formula; system; theory; remark; result
bare TiN(100); "MoCl5 adsorbed on a full inhibitor layer of thiophene (bound by thiophene → C4H3S* + ½ H2; 3.9 per nm²), 1.78 nm² cell"; rev-vdW-DF2//r2SCAN+rVV10; not checked against measurements; molecular adsorption energy (negative if bound) -2.12 eV
otherwise unpassivated Si(001)-(2×1); "reaction SiH2Cl* → SiHCl* + H* (decomposition of an adsorbed fragment; the group's H moves to a surface Si atom that is three or more bonds from its site, and its Si atom bonds to a surface Si atom that is two bonds from its site) at the two atoms of one dimer (Si-SiH2Cl and Si-Cl), surface supercell of 2.36 nm²"; HSE06-D3(BJ)//r2SCAN+rVV10; "r2SCAN+rVV10 missed its lab check on barriers; a bare dimer is flat rather than buckled in some state; a spin crossing wasn't calculated"; "activation barrier 1.04 eV; reverse barrier 1.57 eV"